DFT results

With ωB97M-V//ωB97X-D3(BJ), we obtain for gaseous Pt(O2CH) (name: (formato)platinum) a platinum 6s content of the orbital containing the added electron in the rearranged negative ion of 49 %, a platinum 5d content of the orbital containing the added electron in the rearranged negative ion of 44 %, an oxygen 2p content of the orbital containing the added electron in the rearranged negative ion of 4 % and an rms radius of the added electron's orbital after rearrangement of the anion of 1.6 Å.

Calculations on an O atom (bonded to 2 In and 1 Ga; 3.06 Å from the defect) at interstitial H (charge -1; as a hydroxyl; nearest metals Zn at 2.4 Å, In at 2.5 Å, Zn at 2.5 Å, Zn at 2.9 Å and Ga at 3.1 Å) in amorphous InGaZnO4 of low density (4.75 g/cm³) with r2SCAN (remark: such values missed their lab check; a learned potential made the glass; metals trap two of the electrons, and in HSE06 such forms are almost never as stable as charge +1) yield a C_Q(¹⁷O) of 5.00 MHz and an electric field gradient asymmetry parameter of 0.38.